Computed values

γ-CuBr (F-43m), (110) surface, 10.1 Å film
functional: r2SCAN
electron affinity: 3.80 eV

MoSe$_{4}$Ta (P$\bar{6}$m2, #187), Sb$_{\mathrm{Ta}}$, 1/4 substitution
functional: rev-vdW-DF2
lattice constant a: 3.424 Å
lattice constant c: 12.96 Å
mean distance from the doped site to its 6 nearest neighbours: 2.760 Å
change in volume per atom: 3.039 %

ordered In$_{0.75}$Ga$_{0.25}$N (P3m1, #156), O$_{\mathrm{N}}$ (site 4 of 4), 1/16 substitution
functional: SevenNet-l3i5 (machine-learned potential)
substitution energy: -2.48 eV

HfZrO4 (Pc), (010) surface, 15.7 Å film
functional: PBE
ionization energy: 7.26 eV